free-standing (010) slab of polar orthorhombic (Pca21) ZrO$_2$ with 4 cation layers, polarization along c, H$_2$O adsorbed on both sides, 2 per side per 27 Å² surface cell by one-shot HSE06 on r²SCAN+rVV10 orbitals and geometries (remark: not checked against measurements) => energy of the crystal that it was cut from relative to the bulk monoclinic (P21/c) phase 62.4 meV per cation
non-crystalline In–Ga–Zn oxide with [In]:[Ga]:[Zn] = 10:1:1, O atom (bonded to 4 In at 2.14 to 2.28 Å), pristine structure from quench run 3 by HSE06 on r²SCAN geometries (remark: such values missed their lab check; a learned potential made the glass) => quadrupole coupling C_Q of ¹⁷O 1.30 MHz